Simulation summary

| compound | system | theory | remark | onset of the O K-edge absorption (where the cross-section reaches 0.25 Mb) [eV] | centroid of the O K-edge absorption (over 528 to 548 eV) [eV] | peak energy of the O K-edge absorption (1st of 3 peaks) [eV] | peak energy of the O K-edge absorption (2nd of 3 peaks) [eV] | peak energy of the O K-edge absorption (3rd of 3 peaks) [eV] |
|---|---|---|---|---|---|---|---|---|
| non-crystalline InGaZnO4 | O atom (neighbours Ga at 1.90 Å (which has 4 O), Zn at 2.04 Å (5 O), Zn at 2.12 Å (5 O), In at 2.17 Å (6 O)), pristine, quenched model 5, 1 eV broadening, energies calibrated against the measured ZnO peak | r2SCAN with a full core hole | such values missed their lab check; a learned potential made the glass | 532.24 | 538.48 | 534.5 | 537.6 | 540.8 |